First-principles data

Compound & observed & Method & Magnetic moment [μB/atom] \\
\hline
FeB-type manganese monoboride & saturation moment per atom = 0.96 μB & HSE06+D3 & 1.50 \\
Heusler Ni$_2$TiGa & - & revPBE+D3 & 0.00 \\